* HgZnS₂ (space group R3m), antimony on the zinc site, 1 in 7: r²SCAN substitution energy E_sub 3.00 eV
* β-Y2Si2O7 (space group C2/m), In substituting for Y, 1 in 8: PBE substitution energy E_sub 5.60 eV
* Ga₂AlN₃ (space group I4̄m2), magnesium on the aluminum site, 1 in 5: SevenNet-0 (machine-learned potential) substitution energy E_sub 2.15 eV
* NiAl₂ (space group I4/mmm), germanium on the aluminum site, 1 in 18: PBEsol substitution energy E_sub 0.72 eV
* Ga₂PAs (space group R3m), sulfur on the arsenic site (site 2 of 2), 1 in 8: BLYP+D3 (remark: doubtful: it includes the strain energy of another functional's geometry) substitution energy E_sub -0.08 eV
* Mo (space group Im3̄m), vanadium at a substitutional site, 1 in 32: PBE substitution energy E_sub -0.46 eV
* willemite-II Si₃N₄, carbon on the nitrogen site, 1 in 16: r2SCAN+D4 (remark: doubtful: it includes the strain energy of another functional's geometry) substitution energy E_sub 3.29 eV
* Ga2Al2NP3 (space group C2), Ge substituting for N, 1 in 4: PBE+D3(BJ) (remark: doubtful: it includes the strain energy of another functional's geometry) substitution energy E_sub 3.18 eV
* La3Al11 (space group C2/m), Sc substituting for La (site 2 of 2), 1 in 6: PET-OMat-S (machine-learned potential) substitution energy E_sub 0.87 eV
* TaNb₃C₄ (space group Pmm2), molybdenum on the tantalum site, 1 in 4: PBEsol substitution energy E_sub 1.14 eV
* Sn2SSe3 (space group P2/m), Cl substituting for S, 1 in 4: PET-OMat-S+D3(BJ) (machine-learned potential) substitution energy E_sub -0.83 eV
* ThIr₃B₂ (space group P6/mmm), palladium on the iridium site, 1 in 18: PBEsol substitution energy E_sub 0.42 eV
* Ti₃Co₄Al₅ (space group Pm), magnesium on the titanium site (site 3 of 3), 1 in 6: PBEsol substitution energy E_sub 1.38 eV
* monoclinic ZrO₂ (space group P2₁/c), hydrogen on the oxygen site (3-fold site), 1 in 16: SevenNet-l3i5 (machine-learned potential) substitution energy E_sub 4.98 eV
* Ga6P5N (space group Cm), Cd substituting for Ga (site 2 of 4), 1 in 18: r2SCAN+rVV10 substitution energy E_sub 1.07 eV
* MgGeN2 (space group P3m1), In substituting for Ge, 1 in 9: PET-OMat-S (machine-learned potential) substitution energy E_sub 1.16 eV